DFT results

With r²SCAN, we obtain for (111) cleavage through a layer of interstitial H in Al (Fm-3m) (3.63 H atoms/nm² (1 per 4 primitive in-plane cells), charge-neutral supercell, cleavage plane between atomic layers 2.30 Å apart, H in the crystal prior to cleavage) (remark: estimated from the stress that remains) a sheet-normal dilatation of 0.11 Å.